SiO2(101) (α-cristobalite, single SiOH: 4.9 nm⁻²), Ga atom (bonded to 3 I, and to O of the surface) of intact adsorbed GaI3, adsorbed at a surface density of 0.61 × 10¹⁴ per cm²
functional: PBEsol ΔSCF on r²SCAN+rVV10 geometries
remark: its lab check passed, but had no case like this; its calibration, in a metal, may not carry over
core-level Ga 2p3/2 binding energy (from the vacuum level of the adsorbate-free surface, calibrated to one measured line): 1123.96 eV

(010)-oriented β-Ga2O3 with a hydroxylated surface (terminal OH: 5.8 × 10¹⁴ cm⁻², bridging OH: 5.8 × 10¹⁴ cm⁻²), surface Ga atom (bonded to 5 O, and to Cl of the adsorbate; 1.7 Å below the adsorbate-free surface's top heavy atom) beside reacted HCl (split into Cl (on Ga) and H (on O)), adsorbed at a surface density of 0.73 × 10¹⁴ per cm²
functional: PBEsol ΔSCF on r²SCAN+rVV10 geometries
remark: its lab check passed, but had no case like this; its calibration, in a metal, may not carry over; other products may be lower
core-level Ga 2p3/2 binding energy (from the vacuum level of the adsorbate-free surface, calibrated to one measured line): 1122.24 eV

bare GaAs(110) surface, surface Ga atom (bonded to 3 As, and to Cl of the adsorbate; 0.4 Å below the adsorbate-free surface's top heavy atom) beside intact adsorbed AlMe2Cl, adsorbed at a surface density of 0.74 × 10¹⁴ per cm²
functional: HSE06 ΔSCF on r²SCAN+rVV10 geometries
remark: its lab check passed, but had no case like this; its calibration, in a metal, may not carry over
core-level Ga 2p3/2 binding energy (from the vacuum level of the adsorbate-free surface, calibrated to one measured line): 1121.98 eV